Formula, Symmetry, Case, Method, Remark, Result
neodymium hydroxychloride, P2₁/m, conduction-band electrons, HSE06, -, "S (600 K, doping 1e+18 cm⁻³) -578 μV K⁻¹; S (600 K, doping 1e+19 cm⁻³) -381 μV K⁻¹; S (600 K, doping 1e+20 cm⁻³) -196 μV K⁻¹; S (600 K, doping 1e+21 cm⁻³) -74 μV K⁻¹"
Sc₃GaO₆, Cmc2₁, holes, r²SCAN + spin-orbit coupling, -, "S (600 K, doping 1e+18 cm⁻³) 710 μV K⁻¹; S (600 K, doping 1e+19 cm⁻³) 512 μV K⁻¹; S (600 K, doping 1e+20 cm⁻³) 318 μV K⁻¹; S (600 K, doping 1e+21 cm⁻³) 159 μV K⁻¹"
Ca2MgSb2, Cmc21, electrons, HSE06 + spin-orbit coupling, -, "S (600 K, doping 1e+18 cm⁻³) -472 μV K⁻¹; S (600 K, doping 1e+19 cm⁻³) -277 μV K⁻¹; S (600 K, doping 1e+20 cm⁻³) -108 μV K⁻¹"
cesium silver bismuth chloride double perovskite, Fm3̄m, conduction-band electrons, HSE06 + spin-orbit coupling, -, "S (600 K, doping 1e+18 cm⁻³) -650 μV K⁻¹; S (600 K, doping 1e+19 cm⁻³) -452 μV K⁻¹; S (600 K, doping 1e+20 cm⁻³) -260 μV K⁻¹; S (600 K, doping 1e+21 cm⁻³) -83 μV K⁻¹"
CaMg2WN4, Pmn21, electrons, r²SCAN + spin-orbit coupling, -, "S (600 K, doping 1e+18 cm⁻³) -719 μV K⁻¹; S (600 K, doping 1e+19 cm⁻³) -521 μV K⁻¹; S (600 K, doping 1e+20 cm⁻³) -329 μV K⁻¹; S (600 K, doping 1e+21 cm⁻³) -165 μV K⁻¹"
Cu2SiO3, Cmc21, holes, HSE06 + spin-orbit coupling, -, "S (600 K, doping 1e+18 cm⁻³) 735 μV K⁻¹; S (600 K, doping 1e+19 cm⁻³) 537 μV K⁻¹; S (600 K, doping 1e+20 cm⁻³) 343 μV K⁻¹; S (600 K, doping 1e+21 cm⁻³) 177 μV K⁻¹"
silver thioantimonite, P2₁/c, conduction-band electrons, HSE06 + spin-orbit coupling, -, "S (600 K, doping 1e+18 cm⁻³) -672 μV K⁻¹; S (600 K, doping 1e+19 cm⁻³) -474 μV K⁻¹; S (600 K, doping 1e+20 cm⁻³) -281 μV K⁻¹; S (600 K, doping 1e+21 cm⁻³) -110 μV K⁻¹"
zinc disulfate, P1̄, holes, HSE06 + spin-orbit coupling, "The holes are so heavy that they may hop rather than move in bands, which the calculation assumes", "S (600 K, doping 1e+18 cm⁻³) 779 μV K⁻¹; S (600 K, doping 1e+19 cm⁻³) 581 μV K⁻¹; S (600 K, doping 1e+20 cm⁻³) 382 μV K⁻¹; S (600 K, doping 1e+21 cm⁻³) 183 μV K⁻¹"
As2TeSe2, R-3m, holes, r²SCAN + spin-orbit coupling, "The undoped crystal's own electrons and holes change the coefficient by 10 μV/K or more up to 10¹⁹ per cm³ at 600 K and up to 10²⁰ at 900 K, and the second set's often at heavier doping and lower temperature too. Those values, of which some even have their sign reversed, hang on the gap, and on giving electrons and holes the same relaxation time. r2SCAN usually makes a gap too narrow. HSE06 gives these bands a gap of 0.52 eV", "S (600 K, doping 1e+18 cm⁻³) -84 μV K⁻¹; S (600 K, doping 1e+19 cm⁻³) 309 μV K⁻¹; S (600 K, doping 1e+20 cm⁻³) 248 μV K⁻¹; S (600 K, doping 1e+21 cm⁻³) 102 μV K⁻¹"
KErO2, R-3m, holes, HSE06, -, "S (600 K, doping 1e+18 cm⁻³) 821 μV K⁻¹; S (600 K, doping 1e+19 cm⁻³) 622 μV K⁻¹; S (600 K, doping 1e+20 cm⁻³) 426 μV K⁻¹; S (600 K, doping 1e+21 cm⁻³) 239 μV K⁻¹"
paraelectric tin thiohypodiphosphate, -, conduction-band electrons, HSE06 + spin-orbit coupling, -, "S (600 K, doping 1e+18 cm⁻³) -580 μV K⁻¹; S (600 K, doping 1e+19 cm⁻³) -382 μV K⁻¹; S (600 K, doping 1e+20 cm⁻³) -188 μV K⁻¹; S (600 K, doping 1e+21 cm⁻³) -53 μV K⁻¹"
CuInSeS, I2₁2₁2₁, conduction-band electrons, HSE06 + spin-orbit coupling, -, "S (600 K, doping 1e+18 cm⁻³) -314 μV K⁻¹; S (600 K, doping 1e+19 cm⁻³) -141 μV K⁻¹; S (600 K, doping 1e+20 cm⁻³) -46 μV K⁻¹"
Bi₂MgF₁₂, P1̄, holes, r²SCAN + spin-orbit coupling, "The holes are so heavy that they may hop rather than move in bands, which the calculation assumes", "S (600 K, doping 1e+18 cm⁻³) 861 μV K⁻¹; S (600 K, doping 1e+19 cm⁻³) 663 μV K⁻¹; S (600 K, doping 1e+20 cm⁻³) 464 μV K⁻¹; S (600 K, doping 1e+21 cm⁻³) 269 μV K⁻¹"
YScIn₂O₆, R3, conduction-band electrons, r²SCAN + spin-orbit coupling, -, "S (600 K, doping 1e+18 cm⁻³) -466 μV K⁻¹; S (600 K, doping 1e+19 cm⁻³) -271 μV K⁻¹; S (600 K, doping 1e+20 cm⁻³) -105 μV K⁻¹"
calcium fluoride, Fm3̄m, holes, HSE06 + spin-orbit coupling, -, "S (600 K, doping 1e+18 cm⁻³) 847 μV K⁻¹; S (600 K, doping 1e+19 cm⁻³) 649 μV K⁻¹; S (600 K, doping 1e+20 cm⁻³) 452 μV K⁻¹; S (600 K, doping 1e+21 cm⁻³) 259 μV K⁻¹"
Y₂MoSiO₈, I4̄, holes, HSE06 + spin-orbit coupling, "The holes are so heavy that they may hop rather than move in bands, which the calculation assumes", "S (600 K, doping 1e+18 cm⁻³) 865 μV K⁻¹; S (600 K, doping 1e+19 cm⁻³) 666 μV K⁻¹; S (600 K, doping 1e+20 cm⁻³) 468 μV K⁻¹; S (600 K, doping 1e+21 cm⁻³) 268 μV K⁻¹"